DFT results

With r²SCAN + T-matrix and Boltzmann transport, we obtain for Sb on Ga's site in ZnInGaO4 in R3m (ordered model, neutral, 1e20 defects/cm³) (remark: this method missed its lab check; the real, disordered material conducts heat much less well; rough, as an atom is too loosely held to be harmonic) a mean phonon-defect scattering rate (0.5 THz) of 0.50 ns⁻¹, a mean phonon-defect scattering rate (1 THz) of 280 ns⁻¹, a mean phonon-defect scattering rate (1.5 THz) of 17 ns⁻¹, a mean phonon-defect scattering rate (2 THz) of 47 ns⁻¹, a mean phonon-defect scattering rate (3 THz) of 57 ns⁻¹ and a mean phonon-defect scattering rate (4 THz) of 54 ns⁻¹. With rev-vdW-DF2, we obtain for 1H-NbS$_{2}$ monolayer, free-standing, with one top-side S point vacancy and one Sn atom (TS for passing through the sheet) a deformation energy of the sheet of 4.76 eV. With r2SCAN, we obtain for Ru migration by the vacancy mechanism in hcp Ru in P63/mmc (path: a nearest-neighbour hop in the basal plane) (remark: the same calculation in PBEsol missed its lab check) a lowest principal value of the saddle's elastic dipole less the ground state's orientation average (positive if it expands the crystal) of 1.5 eV, a middle principal value of the saddle's elastic dipole less the ground state's orientation average (positive if it expands the crystal) of 6.9 eV and a highest principal value of the saddle's elastic dipole less the ground state's orientation average (positive if it expands the crystal) of 10.3 eV. Calculations on substitutional O$_{2}$ on the S site in freestanding single-layer 1T-HfS$_{2}$ with rev-vdW-DF2 (remark: a lower bound, as the guest's own compounds aren't counted; not checked against measurements) yield a formation energy when neutral (Hf-rich, with O from O2 gas) of -6.18 eV and a formation energy when neutral (S-rich, with O from O2 gas) of -3.82 eV. Calculations on cubic Li$_{2}$PdGa in F$\bar{4}$3m, no. 216 (r2SCAN-relaxed structure) with PBEsol yield a product ρλ of resistivity and mean free path (constant mean free path) of 8.27 ×10⁻¹⁶ Ω m². Calculations on an extra Al atom in porous organosilicate glass (SiCOH) with two methyl groups to three Si (charge state +2, averaged over the lowest-energy site in each cell) with r2SCAN (remark: the glass is a bond-switching model) yield a Bader charge of Al of 1.84 e and a net spin moment of 1 μB. Calculations on HfCl4 adsorbed on a full inhibitor layer of p-toluidine (bound by toluidine → C7H8N* + ½ H2; 2.0 per nm²), less one molecule per cell, on clean W(110) surface (1.48 nm² periodic slab model) with r²SCAN+rVV10 yield a shortest distance from the molecule's Hf to the surface's W of 2.82 Å, a height of the precursor's Hf above the undisturbed layer's top heavy atom of 0.0 Å and a net Bader charge of the adsorbed molecule of -1.05 e. With PBEsol, we obtain for Be on Si's site in 4H-SiC in P63mc (4H polytype, hexagonal (h) Si site, charge -2) a distance from Be to C (the 3 nearest C) of 1.89 Å, a stretching force constant between Be and C (the 3 nearest C) of 3.2 eV/Å², a distance from Be to C (the 4th nearest C) of 1.91 Å and a stretching force constant between Be and C (the 4th nearest C) of 2.8 eV/Å².